Crystal; Space group; System; Method; Remark; net spin moment [Bohr magnetons per atom]; observed
PdNi5; P-3m1; (10-10) surface, 6.6 Å film; HSE06; doubtful: the cells may be in different spin or electronic states, so their differences needn't come from the stated change; 0.8; -
Fe2SiGe; P21, no. 4; -; r²SCAN+rVV10; -; 0.6; FeSi0.5Ge0.5 (alloy, cubic FeSi type, P213): saturation moment per atom = 0.1 μB (polycrystal, 5 K, spontaneous moment, SQUID magnetometry)
TiCoNiCu; -; (110) thin film, about 8 Å thick, with Ag for the outermost Cu; PBEsol; -; 0.1; -
PbFCl-type NdSF; -; -; MS0; -; 1.0; -
Cr2TeO6; -; (001) film, about 9 Å thick; HSE12s; -; 0.4; -
LiFeHf2O6; R3, no. 146; -; HSE06; -; 0.5; -
Mn2Al2SiGe; Imma, no. 74; -; PBEsol; -; 0.5; -
K2OsBr6; C2/m; (110) surface, 5.9 Å film; PBEsol; -; 0.2; -
PdNi3 (110) surface; P4/mmm, no. 123; 7.3 Å film; mBEEF; -; 0.7; -
MnIr3; P63/mmc, no. 194; -; r2SCAN; not the ground state; 0.6; -
Mn3PtS8; R-3m, no. 166; 2D slab, 1 layer; HISS; -; 0.8; -
Fe5Sb4; I4/m, no. 87; -; PBEsol; -; 0.8; -